Calculated properties

We ran HSE on V_O + S near the Al2O3/GaN(0001) interface (0.8 Å into the amorphous Al2O3 from interface 1, the Ga face, (0001), of GaN against Al2O3) (remark: one site in one model; a metastable level; this method missed its lab check) and found that its trap energy E_T − E_V for the +1/0 transition, with respect to the GaN valence band is 0.09 eV. When Ga replacing Si near the interface of Si3N4 on the polar GaN surfaces (5.6 Å into the amorphous Si3N4 from interface 1, the Ga face, (0001), of GaN against Si3N4, at a site bonded to 4 N) is calculated with HISS (remark: one site in one model; a metastable level in HSE06; includes a wider rearrangement of the stack; involves a charge at which the stack's own anions bond to each other; its depth differs with its charge; the same calculation in HSE06 missed its lab check), the trap energy E_T − E_V for the +1/0 transition, with respect to the GaN valence band is 1.97 eV. We ran HISS on V_O + F near the SiO2/GaN(1-100) interface (0.7 Å into the amorphous SiO2 from interface 1) (remark: one site in one model; one charge is only metastable; the same calculation in HSE06 missed its lab check) and found that its trap energy E_T − E_V for the +1/0 transition, with respect to the GaN valence band is 4.09 eV. When a Ga vacancy near the interface between HfO2 and GaN(0001) (3.5 Å into the GaN from interface 1, the Ga face, (0001), of GaN against HfO2, at a site bonded to 4 N) is calculated with TASK (remark: one site in one model; a metastable level in HSE06; the defect moves or rebonds away from this site; includes a wider rearrangement of the stack; the same calculation in HSE06 missed its lab check), the trap energy E_T − E_V for the +2/+1 transition, with respect to the GaN valence band is 1.70 eV and the trap energy E_T − E_V for the +2/-1 transition, with respect to the GaN valence band is 1.08 eV. We ran r²SCAN on a V_N–2H complex near the Al2SiO5/GaN(0001) interface (1.5 Å into the GaN from interface 1, the Ga face, (0001), of GaN against Al2SiO5) (remark: one site in one model; a metastable level in HSE06; includes a wider rearrangement of the stack; its depth differs with its charge; the same calculation in HSE06 missed its lab check) and found that its trap energy E_T − E_V for the +2/+1 transition, with respect to the GaN valence band is 0.56 eV. We ran HISS on a Ga vacancy near the interface of pseudomorphic Al0.5Ga0.5N on GaN(0001) (1.0 Å into the GaN from interface 1, the Ga face, (0001), of GaN against Al0.5Ga0.5N, at a site bonded to 4 N) (remark: one site in one model; the defect moves or rebonds away from this site; includes a wider rearrangement of the stack; the same calculation in HSE06 missed its lab check) and found that its trap energy E_T − E_V for the +3/0 transition, with respect to the GaN valence band is 0.98 eV. When a V_N–F complex near the pseudomorphic Al0.25Ga0.75N/GaN(0001) interface (1.6 Å into the Al0.25Ga0.75N from interface 2, the N face, (000-1), of GaN against Al0.25Ga0.75N) is calculated with HSE (remark: one site in one model; a metastable level; this method missed its lab check), the trap energy E_T − E_V for the +2/+1 transition, with respect to the GaN valence band is 2.77 eV and the trap energy E_T − E_V for the +1/0 transition, with respect to the GaN valence band is 2.33 eV.